Crystal, Space group, Case, Functional, Remark, Result
"(100) germanium substrate, originally bare with buckled dimers in a p(2×2) pattern, that has taken up 3.1 × 10¹⁴ O atoms cm⁻²", -, "recoil ejection of O from the surface, O knocked outward at 0° to the surface normal, starting 0.13 Å below the highest atom, 2 O-Ge bonds to the substrate, 1.28 nm² supercell at 0 K", r2SCAN molecular dynamics, not checked against measurements, estimated final outward KE of ejected O following a recoil of 7.963 eV 0.18 eV; estimated final outward KE of ejected O following a recoil of 9.917 eV 2.46 eV
a shorted capacitor of polar (Pca21) Hf0.5Zr0.5O2 (001) between Mo(110) electrodes, -, "8 cation planes thick, ordered alloy, bcc Mo strained to fit the film, abrupt single-domain model, polarization counted from cubic fluorite, polarized from bottom to top, with one added O atom between cation planes 2 and 3 from the bottom, one per 79 Å², neutral cell, planes counted from the interface that the polarization points away from", r2SCAN+rVV10, not checked against measurements, mean cation Bader charge q_Bader in cation plane 7 2.66 e; mean cation Bader charge q_Bader in cation plane 8 2.26 e
the gas-phase protolysis GaF3 + CH3CH(CH3)OH → Ga(CH3CH(CH3)O)F2 + HF, -, -, ωB97X-D3(BJ), -, ΔS_rxn at 298 K and 1 bar -26.5 J/(mol K); change in zero-point energy on reaction -5.9 kJ mol⁻¹
amorphous In-Ga-Zn-O (In:Ga:Zn = 2:1:2), -, "In atom (bonded to 5 O at 2.09 to 2.26 Å), defect-free quenched configuration #7", r2SCAN, "such values missed their lab check, which had only other elements; a learned potential made the glass", indium-115 quadrupolar coupling C_Q 139 MHz; asymmetry parameter η of the electric field gradient tensor 0.80
H-covered Si(111), -, "reaction SiH3CH3(g) + H* → SiH2CH3* + H2(g) (exchange with a surface group; the two bonds swap partners) at a surface Si atom, in-plane supercell area 1.15 nm²", transition-state theory on rev-vdW-DF2//r2SCAN+rVV10, not checked against measurements, "log10 r (r in s⁻¹ per free site), from the gas phase at 1 Torr and 400 °C -13.6; log10 r (r in s⁻¹ per free site), from the gas phase at 1 Torr and 600 °C -9.8; log10 r (r in s⁻¹ per free site), from the gas phase at 1 Torr and 800 °C -7.4; log10 r (r in s⁻¹ per free site), from the gas phase at 1 Torr and 1000 °C -5.7"
heavily doped InSb (F-43m) with 1.56% substitution of In by Mg ([Mg] = 2.3×10²⁰ cm⁻³), -, "periodic dopant array, charge state q = 0, cell fixed to the undoped r2SCAN+rVV10 lattice, no SOC", LAK on r2SCAN geometries, not checked against measurements, band velocity at the Fermi surface normalized to the undoped band's (corrected for the dopant array's band folding) 0.98; unfolded spectral weight at the Fermi level 99 %; site-projected band weight on Mg (Fermi surface) 0.1 %; percentage contribution of the replaced atom to the undoped band at the Fermi level 0.3 %
unpassivated clean GaAs(110) surface, -, "reaction H2S(g) → SH* + H* (dissociative adsorption; SH goes to the Ga atom and H to the As atom) at two bonded surface atoms (bare Ga and bare As), in-plane supercell area 1.35 nm²", RPBE//r2SCAN+rVV10, r2SCAN+rVV10 missed its lab check on barriers, barrier height referenced to the adsorbed state 0.95 eV; transition-state energy relative to the separated reactants 0.71 eV; activation energy for the back reaction 1.03 eV
rutile (TiO2), -, "point defect Tc_{Ti}, spin-polarized, total moment 3 μB at charge state -2 and 4 μB at charge state -3", HISS, "a lower electronic state was found; the carrier changes its orbital on the way; depends on the cell's size; the host also self-traps holes; from an extrapolated curve; such barriers missed their lab check, and real ones can be far lower", classical barrier for hole capture at charge state -3 (configuration-coordinate diagram) 1.09 eV
aqueous reduction reaction [WO2F3(OH)]²⁻ + e⁻ ⟶ [WO2F3(OH)]³⁻, -, -, ωB97M-V/C-PCM//B3LYP-D4 with no outer waters and a literature proton hydration energy, the same calculation in ωB97M-V/SMD missed its lab check, standard reduction potential E° versus the standard hydrogen electrode -2.35 V
beta-Ga2O3, C2/m, "Mo on Ga's site, on the Ga site with 6 O neighbours at a mean 2.00 Å, net spin 0 μB at charge +3 and 1 μB at charge +2, in a metastable form at charge +3", DD-r2SCAN, the host also self-traps holes; such values missed their lab check, "E_em for hole capture at q = +2 (vertical, if radiative) 0.47 eV; Franck-Condon photoionization energy for hole release from charge +3 2.82 eV"
amorphous In-Zn oxide (In:Zn = 1:3), -, "Zn atom (bonded to 4 O at 1.97 to 2.02 Å), defect-free, quenched sample 7", r2SCAN, "such values missed their lab check; a learned potential made the glass; the sign means little, as η is near 1", ⁶⁷Zn quadrupolar coupling constant C_Q 11.8 MHz; asymmetry parameter η of the electric field gradient tensor 0.99
cubic Y2O3, Ia-3, "Ge on Y's site next to interstitial H, charge +1, spin 1/2, on the Y site with 6 O at a mean 2.28 Å, about C1 symmetry", DD-PBE0 on HSE06 geometries, this charge is never the stable one, integrated spin density summed over all Ge sites 0.35 electrons; integrated spin density summed over all H sites 0.16 electrons; integrated spin density summed over all O sites 0.47 electrons; integrated spin density summed over all Y sites 0.02 electrons
amorphous In-Ga oxide (In:Ga = 1:5), -, "O atom (bonded to 1 In and 2 Ga at 1.84 to 2.40 Å), defect-free, quenched sample 4", r2SCAN, such values missed their lab check; a learned potential made the glass, C_Q(¹⁷O) 5.07 MHz; asymmetry parameter η of the electric field gradient tensor 0.28
α-cristobalite SiO2(101) with 4.9 single silanols per nm², -, "band of the bend of OH bonded to Si (mixed with the Si-O stretch of OH bonded to Si; 2 modes per cell) at the reacting site after the step O-HfI3* + H2O → O-HfI2(OH)* + HI (earlier: HfI4 binds at O-H and loses I as HI), 1.6 nm² cell", PBEsol, such values missed their lab check in r2SCAN+rVV10; the product may have lower forms, intensity-weighted harmonic frequency ΣI_iω_i/ΣI_i 900 1/cm
a-SiC:H with 42 at.% H (modeled as Si40C44H60), -, "reaction Si-H + CH3OH → Si-OCH3 + H2 of one molecule with one Si-H bond, arithmetic mean across 3 typical bonds", PBE0-D3(BJ) on r2SCAN+rVV10 geometries, the same calculation in r2SCAN+rVV10 missed its lab check on reaction energies; the glass is a bond-switching model, "reaction energy ΔE (from the isolated molecule and bare glass, byproduct released as gas, negative if favorable) 0.02 eV"
gaseous SbMe2(tBu), -, name: (tert-butyl)dimethylantimony, binary-encounter-Bethe (BEB) theory on Hartree-Fock orbitals with an ωB97M-V threshold, not checked against measurements, Maxwell-averaged electron ionisation rate coefficient ⟨σv⟩ at T_e = 2 eV 8.8e-16 m³/s; Maxwell-averaged electron ionisation rate coefficient ⟨σv⟩ at T_e = 3 eV 5.7e-15 m³/s; Maxwell-averaged electron ionisation rate coefficient ⟨σv⟩ at T_e = 5 eV 3.2e-14 m³/s; Maxwell-averaged electron ionisation rate coefficient ⟨σv⟩ at T_e = 10 eV 1.6e-13 m³/s